formula & space group & case & functional & remark & result \\
\hline
alpha-quartz SiO2 & - & pair made of a Zr substitutional on Si and an O self-interstitial, total magnetization (μB): 2 for q = +2, 1 for q = +1 & DD-r2SCAN & it has rearranged away from the named sites; one vibration describes it poorly; such values missed their lab check & Huang-Rhys parameter for charge state +2, from the relaxed geometry of charge state +1 81; effective phonon energy ħΩ in charge state +2, along the +2/+1 configuration coordinate 31 meV; Huang-Rhys parameter for charge state +1, from the relaxed geometry of charge state +2 54; effective phonon energy ħΩ in charge state +1, along the +2/+1 configuration coordinate 36 meV \\
alpha-Al2O3 & R-3c & interstitial Ta, net spin 1 μB at charge +4 and 0 μB at charge +3 & DD-r2SCAN & the same atoms are lower as another defect; a lower electronic state was found; an unsure charge correction; one vibration describes it poorly; such values missed their lab check & Huang-Rhys parameter for charge state +4, from the relaxed geometry of charge state +3 35; effective phonon energy ħΩ in charge state +4, along the +4/+3 configuration coordinate 37 meV; Huang-Rhys parameter for charge state +3, from the relaxed geometry of charge state +4 44; effective phonon energy ħΩ in charge state +3, along the +4/+3 configuration coordinate 53 meV; FWHM at 0 K of the luminescence from electron capture by a centre of charge +4 0.57 eV; free-to-bound emission linewidth at 0 K (hole capture in charge state +3) 0.61 eV \\
wurtzite ZnO & - & As substitutional on O, total magnetization (μB): 0 for q = +3, 1 for q = +2 & HISS & it has rearranged away from the named sites; the same atoms are lower as another defect; a lower electronic state was found; one charge is never the lowest (negative U); one vibration describes it poorly; from an extrapolated curve; such values missed their lab check & Huang-Rhys parameter for charge state +2, from the relaxed geometry of charge state +3 87 \\
wurtzite GaN & - & pair made of a B substitutional on Ga and a Li substitutional on Ga, total magnetization (μB): 0 for q = 0, 1 for q = -1 & HISS & the same atoms are lower as another defect; a lower electronic state was found; one vibration describes it poorly; such values missed their lab check & Huang-Rhys parameter for charge state 0, from the relaxed geometry of charge state -1 32; effective phonon energy ħΩ in charge state 0, along the 0/-1 configuration coordinate 56 meV; effective phonon energy ħΩ in charge state -1, along the 0/-1 configuration coordinate 57 meV \\